Computed values

ZnSnMg$_{4}$O$_{6}$ in C2/m, no. 12 by SevenNet-0+D3(BJ) (machine-learned potential) => shear modulus (Hill average) 46.61 GPa, Young's modulus (Hill average) 127.3 GPa, Poisson's ratio (Hill average) 0.365, longitudinal speed of sound in a polycrystal 6.685 km/s, transverse speed of sound in a polycrystal 3.079 km/s, elastic Debye temperature 469.8 K
TiZr$_{3}$O in Pm$\bar{3}$m, no. 221 by PET-OMat-S (machine-learned potential) => shear modulus (Hill average) 52.68 GPa, Young's modulus (Hill average) 139.1 GPa, elastic constant C11 183.7 GPa, elastic constant C12 101.8 GPa, elastic constant C44 62.39 GPa, Poisson's ratio (Hill average) 0.320
KPS in P21/m by SevenNet-0 (machine-learned potential) => shear modulus (Hill average) 8.97 GPa, Young's modulus (Hill average) 22.95 GPa, Poisson's ratio (Hill average) 0.280, longitudinal speed of sound in a polycrystal 3.886 km/s, transverse speed of sound in a polycrystal 2.150 km/s, elastic Debye temperature 231.7 K
ZnY$_{2}$GeO$_{6}$ in R3, no. 146 by SevenNet-0 (machine-learned potential) => shear modulus (Hill average) 52.03 GPa, Young's modulus (Hill average) 135.6 GPa, elastic constant C11 254.7 GPa, elastic constant C12 137.4 GPa, elastic constant C13 67.27 GPa, elastic constant C33 110.8 GPa
rock-salt SrSe in Fm-3m by DFT (PBEsol) => shear modulus (Hill average) 29.28 GPa, Young's modulus (Hill average) 72.34 GPa, elastic constant C11 107.0 GPa, elastic constant C12 14.83 GPa, elastic constant C44 21.42 GPa, Poisson's ratio (Hill average) 0.235
AlSiCN in P3m1, no. 156 by DFT (r2SCAN) => shear modulus (Hill average) 158.4 GPa, Young's modulus (Hill average) 382.4 GPa, elastic constant C11 471.0 GPa, elastic constant C12 119.3 GPa, elastic constant C13 79.44 GPa
In$_{4}$NiCoY$_{2}$ in Amm2, no. 38 by PET-OMat-S (machine-learned potential) => shear modulus (Hill average) 31.60 GPa, Young's modulus (Hill average) 83.49 GPa, highest zone-centre vibration of the computed cell 193.3 cm⁻¹, energy of mixing from YNiIn2 and YCoIn2 in the Cmcm structure -1.397 meV/atom, Poisson's ratio (Hill average) 0.321, longitudinal speed of sound in a polycrystal 4.006 km/s
Rh$_{2}$LaSi$_{2}$N in I4/mmm, no. 139 by PET-OMAD-S (machine-learned potential) => shear modulus (Hill average) 70.67 GPa, Young's modulus (Hill average) 186.4 GPa, elastic constant C11 232.9 GPa, elastic constant C12 134.9 GPa, elastic constant C13 120.6 GPa, elastic constant C33 342.9 GPa
TiNb$_{3}$Ta$_{2}$C$_{6}$ in P3m1, no. 156 by MACE-MPA-0 (machine-learned potential) => shear modulus (Hill average) 195.2 GPa, Young's modulus (Hill average) 489.6 GPa, elastic constant C11 577.1 GPa, elastic constant C12 189.7 GPa, elastic constant C13 224.8 GPa, elastic constant C33 554.1 GPa
SnSrSeO$_{6}$ in P312, no. 149 by DFT (PBEsol) => shear modulus (Hill average) 47.88 GPa, Young's modulus (Hill average) 124.1 GPa, elastic constant C11 226.5 GPa, elastic constant C12 109.9 GPa, elastic constant C13 52.00 GPa
Mg2ScZrAu2Cu2 in P-4m2 by PET-OMat-S (machine-learned potential) => shear modulus (Hill average) 30.44 GPa, Young's modulus (Hill average) 82.68 GPa, elastic constant C11 151.2 GPa, elastic constant C12 52.85 GPa, elastic constant C13 86.53 GPa, elastic constant C33 118.2 GPa
Mg$_{2}$SrBa$_{2}$Sb$_{4}$ in C2/m, no. 12 by PET-OMAD-S (machine-learned potential) => shear modulus (Hill average) 20.99 GPa, Young's modulus (Hill average) 51.92 GPa, Poisson's ratio (Hill average) 0.237, longitudinal speed of sound in a polycrystal 3.470 km/s, transverse speed of sound in a polycrystal 2.038 km/s, elastic Debye temperature 210.1 K